Simulation summary

* triclinic Ga2AlV3O12 [P-1]: r2SCAN density ρ 4.92 g/cm³, decomposition energy (negative if stable) 45 meV atom⁻¹, cohesive energy 5.65 eV/atom
* Gd2BiO2 [I4/mmm]: r2SCAN density ρ 8.85 g/cm³, decomposition energy (negative if stable) -93 meV atom⁻¹, cohesive energy 6.07 eV/atom, total density of states (TDOS) at EF 0.13 per eV per atom
* orthorhombic V4C3 [Cmmm]: r2SCAN density ρ 5.76 g/cm³, decomposition energy (negative if stable) 62 meV atom⁻¹, cohesive energy 6.50 eV/atom, total density of states (TDOS) at EF 0.61 per eV per atom
* orthorhombic HgGa2O4 [Pnma]: r2SCAN density ρ 8.10 g/cm³, decomposition energy (negative if stable) 31 meV atom⁻¹, cohesive energy 4.08 eV/atom
* Pt4Zn3Ga [Pmmm]: optB86b-vdW density ρ 15.05 g/cm³, decomposition energy (negative if stable) 21 meV atom⁻¹, total density of states (TDOS) at EF 0.22 per eV per atom
* tetragonal BaSr2Ti2GeO9 [P4/mmm]: r2SCAN+rVV10 density ρ 5.85 g/cm³, decomposition energy (negative if stable) 22 meV atom⁻¹, cohesive energy 6.21 eV/atom
* orthorhombic NaGaTe2 [Pna2_1]: r2SCAN density ρ 4.21 g/cm³, decomposition energy (negative if stable) 16 meV atom⁻¹, cohesive energy 2.82 eV/atom
* tetragonal KTlIn2TeSe3 [P4/mbm]: r2SCAN+rVV10 density ρ 5.95 g/cm³, decomposition energy (negative if stable) 7 meV atom⁻¹, cohesive energy 3.23 eV/atom